{"formula": "SiH4* → SiH3* + H* on Ru(0001) with 3.1 Me-amd per nm²", "case": "1.59 nm² cell, Me-amd: N,N'-dimethylacetamidinate", "xc": "harmonic transition-state theory on RPBE//rev-vdW-DF2", "log10 of the reverse rate constant in s⁻¹ at 300 °C, per site at unit coverages": 3.3}
{"formula": "surface step ZrCl2* + H* → ZrCl* + HCl* on the Al-terminated (110) surface of D0_23 ZrAl3", "xc": "harmonic transition-state theory on RPBE//rev-vdW-DF2", "log10 of the reverse rate constant in s⁻¹ at 300 °C, per site at unit coverages": 11.4}
{"formula": "reaction IrCp(CO)* → Ir(Cp)* + CO* on Ir(100)", "xc": "harmonic transition-state theory on RPBE//rev-vdW-DF2", "remark": "an earlier saddle may be higher", "log10 of the reverse rate constant in s⁻¹ at 300 °C, per site at unit coverages": -3.4}
{"formula": "SiH3Cl* → SiH2Cl* + H* on Co/Si-terminated CoSi(100) with 1.9 (EtCp) per nm² already adsorbed", "case": "1.56 nm² cell", "xc": "harmonic transition-state theory on r2SCAN+rVV10//rev-vdW-DF2", "remark": "the same calculation in rev-vdW-DF2 missed its lab check on clean surfaces' barriers; the slab's lower magnetic state isn't used", "log10 of the reverse rate constant in s⁻¹ at 300 °C, per site at unit coverages": 7.3, "log10 of the reactive sticking coefficient at 300 °C, neglecting site blocking by the layer": 0.0}